Simulation summary

According to r²SCAN+rVV10, the reaction Si-H* + GeCl4 → Si-GeCl3* + HCl on H-terminated Si(100)-(2×1), one H per surface dimer atom (simulation cell cross-section 1.18 nm²) (remark: other bonds change too) has an interatomic distance across the newly formed Ge–Si bond in the relaxed product of 2.39 Å.